Computed values

When Tl4MnI7 in P21/m is calculated with r2SCAN+U+rVV10, the thallium 6s occupation number per atom is 1.9, the EF-referenced center of mass of the occupied Tl 6s partial DOS is -4.47 eV, the thallium 6p occupation number per atom is 1.1, the manganese 3d occupation number per atom is 5.2, the EF-referenced center of mass of the occupied Mn 3d partial DOS is -4.45 eV and the iodine 5p occupation number per atom is 5.3. We ran r2SCAN on As4Cu2Hf3Pd2 in Pm and found that its arsenic 4s occupation number per atom is 1.5, its EF-referenced center of mass of the occupied As 4s partial DOS is -12.30 eV, its arsenic 4p occupation number per atom is 3.8 and its EF-referenced center of mass of the occupied As 4p partial DOS is -4.42 eV. When Ir2Tm in Fd-3m is calculated with r2SCAN, the thulium 5d occupation number per atom is 2.1, the EF-referenced center of mass of the occupied Tm 5d partial DOS is -3.11 eV, the iridium 5d occupation number per atom is 7.9 and the EF-referenced center of mass of the occupied Ir 5d partial DOS is -3.17 eV. When Se4SiSn in P-42c is calculated with r2SCAN+rVV10, the tin 5s occupation number per atom is 1.3, the centroid of the occupied Sn 5s PDOS (E_VBM = 0) is -7.90 eV, the tin 5p occupation number per atom is 2.0, the silicon 3p occupation number per atom is 2.3, the selenium 4p occupation number per atom is 4.4 and the centroid of the occupied Se 4p PDOS (E_VBM = 0) is -2.28 eV. We ran r2SCAN+rVV10 on CeK3S6U2 in C2/m and found that its potassium 3p occupation number per atom is 6.0, its centroid of the occupied K 3p PDOS (E_VBM = 0) is -14.99 eV, its cerium 5d occupation number per atom is 1.8, its cerium 4f occupation number per atom is 1.2, its centroid of the occupied Ce 4f PDOS (E_VBM = 0) is -0.47 eV and its uranium 6d occupation number per atom is 2.0. We ran r2SCAN on EuAuSn in Imm2 and found that its tin 5s occupation number per atom is 1.4, its EF-referenced center of mass of the occupied Sn 5s partial DOS is -7.68 eV, its tin 5p occupation number per atom is 2.9 and its EF-referenced center of mass of the occupied Sn 5p partial DOS is -2.68 eV. When GaGe6La2 in C2/m is calculated with r2SCAN, the gallium 4p occupation number per atom is 1.9, the EF-referenced center of mass of the occupied Ga 4p partial DOS is -4.59 eV, the germanium 4s occupation number per atom is 1.4, the EF-referenced center of mass of the occupied Ge 4s partial DOS is -8.70 eV, the germanium 4p occupation number per atom is 2.6 and the EF-referenced center of mass of the occupied Ge 4p partial DOS is -3.31 eV. We ran r2SCAN+rVV10 on AgScSe3Sn in Pnma and found that its selenium 4p occupation number per atom is 4.7 and its centroid of the occupied Se 4p PDOS (E_VBM = 0) is -2.77 eV.